Calculated properties

Formula; Case; Method; Remark; Energy above the polar orthorhombic phase (Pca2_1) [meV per formula unit]
(Al, Ta)-codoped t-HfO₂ (P42/nmc) with dopants on 6.25% and 6.25% of cation sites, respectively; stress-free, Hf₂₈Al₂Ta₂O₆₄ SQS supercell, one configuration; r2SCAN+rVV10; "this method missed its lab check; the tetragonal cell is distorted, and is tetragonal only on average"; 27.0